Computed values

tetragonal ordered In0.8Al0.2As in I-4m2
functional: PBEsol
shear modulus (Hill average): 28.41 GPa
Young's modulus (Hill average): 73.33 GPa
elastic constant C11: 102.5 GPa
elastic constant C12: 27.77 GPa
elastic constant C13: 45.79 GPa
elastic constant C33: 81.92 GPa

monoclinic AlLiSe2O8 in C2/m
functional: SevenNet-0 (machine-learned potential)
shear modulus (Hill average): 30.19 GPa
Young's modulus (Hill average): 70.59 GPa
Poisson's ratio (Hill average): 0.169
longitudinal speed of sound in a polycrystal: 4.620 km/s
transverse speed of sound in a polycrystal: 2.916 km/s
elastic Debye temperature: 412.0 K

monoclinic Pb2ZnI6 in C2/m
functional: rVV10
remark: without LO-TO splitting
top optical phonon: 142 cm-1

Cu2B2STeSe2 in C2
functional: PBEsol
volume: 16.8 Å³/atom

Li2BiSbS4 in P2/m
functional: PBEsol
calculated band gap: 1.03 eV

monoclinic NbBiBa2O6 in C2/m
functional: PBEsol
shear modulus (Hill average): 43.69 GPa
Young's modulus (Hill average): 118.1 GPa
Poisson's ratio (Hill average): 0.351
longitudinal speed of sound in a polycrystal: 5.142 km/s
transverse speed of sound in a polycrystal: 2.462 km/s

KTlSn2Br6 in R3
functional: HSE06
volume: 40.7 Å³/atom

rhombohedral HfFe2CaO6 in R3
functional: PBEsol+SOC
remark: not the ground state
net moment: 0.91 μB/atom